First-principles data

PBEsol predicts that diffusion of the interstitial C along the coincidence interface of Si-terminated NiSi2(111) with Ta-terminated WC-type TaN(0001) (7:12 lattice match, 10.9° rotation, strains of -1% and -1% in TaN) (remark: the same calculation in r2SCAN missed its lab check; an idealized interface) has a point-defect segregation energy from bulk NiSi₂ (negative if exothermic) of -2.64 eV.